Calculated properties

[r2SCAN] Mg1 Pt6 Sb1 (space group P4/mmm): formation enthalpy = -0.4 eV atom⁻¹
[r²SCAN+rVV10] C13H12MnN8 (space group P-1): formation enthalpy = 0.0 eV atom⁻¹
[r2SCAN] As1 Pd1 Rh1 (space group P-62m): formation enthalpy = -0.5 eV atom⁻¹
[r2SCAN] Au1 In2 Mg1 (space group Cmcm): formation enthalpy = -0.3 eV atom⁻¹